Calculated properties

At the DD-PBE0 on HSE06 geometries level, Ti on Hf's site next to interstitial H in HfO2 [Pca21] (charge +2, spin 1/2, about C1 symmetry, nucleus: Hf with 7 O at 2.03 to 2.23 Å, 3.17 Å from the atom with the most spin) (remark: hardly checked against measurements for such a metal; the electron may be partly the host's own; the isotropic part lacks core polarization) shows a ¹⁷⁷Hf Fermi contact hyperfine interaction of -6.17 MHz and a ¹⁷⁷Hf anisotropic hyperfine parameter b (A∥ = a + 2b) of -0.17 MHz.